{"compound": "ordered InP0.25As0.75", "space_group": "Amm2", "system": "neutral antisite As on the In sublattice (next to 2 As and 2 P), pure-element reservoirs, 32-atom supercell", "method": "GGA-PBE", "formation enthalpy [eV]": 1.63}